the reaction Ru(cymene)(tmm)* → Ru(CH2C(CH)CH2)(cymene)* + H* on Ru(0001) precovered with 10.1 H per nm², 1.59 nm² cell, cymene: p-cymene, tmm: trimethylenemethane by r2SCAN+rVV10//rev-vdW-DF2 (remark: the same calculation in rev-vdW-DF2 missed its lab check on clean surfaces' barriers; the search may have missed a lower arrangement of the layer; any barrier to entering the layer is left out) -> Ea,app (from the gas-phase reactant) -1.39 eV
reaction Mo(CH2CHCH2)Cp(CO)2* → Mo(CH2CHCH)Cp(CO)2* + H* on Mo(110) precovered with 11.4 H per nm², simulation cell of 1.75 nm² in the surface plane by r2SCAN+rVV10//rev-vdW-DF2 (remark: the same calculation in rev-vdW-DF2 missed its lab check on clean surfaces' barriers) -> Ea,app (from the gas-phase reactant) -3.43 eV, transition-state energy relative to that on the clean surface, both referenced to the gas phase 1.41 eV